1. GaAl (space group Cmmm, orthorhombic): BLYP density of states N(E) averaged over approximately EF ± 0.2 eV 0.392 states/eV per atom
2. YSb, film with its surfaces parallel to the (001) planes, about 9 Å thick: GGA-PBE density of states N(E) averaged over approximately EF ± 0.2 eV 0.133 states/eV per atom
3. (001)-oriented AgZr2 surface (space group I4/mmm, tetragonal), 12.1 Å film: GGA-PBEsol density of states N(E) averaged over approximately EF ± 0.2 eV 1.361 states/eV per atom
4. HfZr2MoC4 (space group Cm): GGA-PBE density of states N(E) averaged over approximately EF ± 0.2 eV 0.360 states/eV per atom
5. (110)-oriented Li2PdGa surface (space group F-43m, cubic), 6.4 Å film: GGA-PBE density of states N(E) averaged over approximately EF ± 0.2 eV 0.498 states/eV per atom
6. TaNb2C3 (space group P-3m1): GGA-PBEsol density of states N(E) averaged over approximately EF ± 0.2 eV 0.318 states/eV per atom
7. (100)-oriented CeNi2SiGe surface (space group I4mm, tetragonal), 8.2 Å film: GGA-PBE density of states N(E) averaged over approximately EF ± 0.2 eV 1.787 states/eV per atom
8. (010)-oriented MnP-type ZrTe surface, 5.6 Å film: GGA-PBEsol density of states N(E) averaged over approximately EF ± 0.2 eV 0.942 states/eV per atom
9. (100)-oriented Ta2AsP surface (space group Imm2, orthorhombic), 10.1 Å film: GGA-PBEsol density of states N(E) averaged over approximately EF ± 0.2 eV 0.454 states/eV per atom
10. (11-20)-oriented NbMoN2 surface (space group P-6m2, hexagonal), 4.4 Å film: GGA-PBE density of states N(E) averaged over approximately EF ± 0.2 eV 0.704 states/eV per atom
11. 6R-TaS2, two-dimensional crystal, 1 layer: GGA-PBE density of states N(E) averaged over approximately EF ± 0.2 eV 0.751 states/eV per atom
12. (111)-oriented L12 MnNi3 surface, 6.2 Å film: GGA-PBE density of states N(E) averaged over approximately EF ± 0.2 eV 1.165 states/eV per atom, DOS spin polarization near EF -46.32 %, maximum local spin moment 3.647 Bohr magnetons
13. (110)-oriented VNiSi surface (space group F-43m, cubic), 9.7 Å film: GGA-PBE (remark: doubtful) density of states N(E) averaged over approximately EF ± 0.2 eV 0.786 states/eV per atom
14. (110)-oriented B2 CoAl surface (space group Pm-3m, cubic), 10.0 Å film: revPBE density of states N(E) averaged over approximately EF ± 0.2 eV 0.582 states/eV per atom
15. HfTiGe2Si2 (space group F222), (110) surface, 8.6 Å film: GGA-PBEsol density of states N(E) averaged over approximately EF ± 0.2 eV 0.611 states/eV per atom
16. Nb3Au2 (space group I4/mmm), (001) surface, 7.6 Å film: GGA-PBEsol (remark: doubtful: the k-mesh, or the interpolation on it, may be too coarse) density of states N(E) averaged over approximately EF ± 0.2 eV 1.001 states/eV per atom
17. TiGeSb, (100) film, about 7 Å thick, with Bi for the outermost Sb: rSCAN density of states N(E) averaged over approximately EF ± 0.2 eV 0.703 states/eV per atom
18. PtPdSi2 (space group Pmc21), (010) surface, 18.0 Å film: optB86b-vdW density of states N(E) averaged over approximately EF ± 0.2 eV 0.423 states/eV per atom
19. InTiAs2 (space group P3m1), (11-20) surface, 4.2 Å film: GGA-PBEsol density of states N(E) averaged over approximately EF ± 0.2 eV 0.752 states/eV per atom
20. ZrTiCoSi2 (space group I-4m2, tetragonal): r²SCAN density of states N(E) averaged over approximately EF ± 0.2 eV 0.574 states/eV per atom, DOS spin polarization near EF 53.65 %, maximum local spin moment 1.187 Bohr magnetons
21. NbN, film with its surfaces parallel to the (11-20) planes, about 9 Å thick: GGA-PBE density of states N(E) averaged over approximately EF ± 0.2 eV 0.574 states/eV per atom
22. SnSiTe (space group P4/nmm, tetragonal), two-dimensional crystal, 1 layer: LDA (VWN) density of states N(E) averaged over approximately EF ± 0.2 eV 0.458 states/eV per atom
23. (010)-oriented ZrTiNb2N4 surface (space group C2/m, monoclinic), 7.8 Å film: GGA-PBE density of states N(E) averaged over approximately EF ± 0.2 eV 0.574 states/eV per atom
24. (001)-oriented orthorhombic MnP surface (space group Pnma, orthorhombic), 8.8 Å film: GGA-PBEsol density of states N(E) averaged over approximately EF ± 0.2 eV 0.657 states/eV per atom, DOS spin polarization near EF -35.64 %, maximum local spin moment 2.334 Bohr magnetons
25. FeB-type YPt (space group Pnma, orthorhombic): LDA density of states N(E) averaged over approximately EF ± 0.2 eV 0.576 states/eV per atom
26. LaGa2, (11-20) film, about 8 Å thick, with Si for the outermost Ga: PBEsol+D3(BJ) (remark: doubtful) density of states N(E) averaged over approximately EF ± 0.2 eV 0.511 states/eV per atom
27. Pt2SSeTe2 (space group P3m1, trigonal), two-dimensional crystal, 1 layer: PBE+D3(BJ) density of states N(E) averaged over approximately EF ± 0.2 eV 0.255 states/eV per atom
28. (110)-oriented Fe3NiB2 surface (space group Fmm2, orthorhombic), 5.3 Å film: LDA density of states N(E) averaged over approximately EF ± 0.2 eV 0.860 states/eV per atom, DOS spin polarization near EF -28.12 %, maximum local spin moment 2.332 Bohr magnetons
29. (001)-oriented RuPd2NiGe2 surface (space group P-4m2, tetragonal), 19.5 Å film: r²SCAN density of states N(E) averaged over approximately EF ± 0.2 eV 0.838 states/eV per atom
30. (110)-oriented full-Heusler Co2FeAl surface, 4.0 Å film: GGA-PBEsol density of states N(E) averaged over approximately EF ± 0.2 eV 1.065 states/eV per atom, DOS spin polarization near EF -45.60 %, maximum local spin moment 2.625 Bohr magnetons
31. (010)-oriented W2GeSi3 surface (space group Amm2, orthorhombic), 4.6 Å film: GGA-PBEsol density of states N(E) averaged over approximately EF ± 0.2 eV 0.801 states/eV per atom
32. Li2AuNiO4 (space group I-4m2, tetragonal): r²SCAN density of states N(E) averaged over approximately EF ± 0.2 eV 0.269 states/eV per atom